First-principles data

DFT-LDA gives Ni2Y2Si (#12) a N(E) within ~0.4 eV of EF of 0.717 states/eV per atom. MS2 gives Ti2TaMoSi4 (Pmm2) a N(E) within ~0.4 eV of EF of 0.502 states/eV per atom.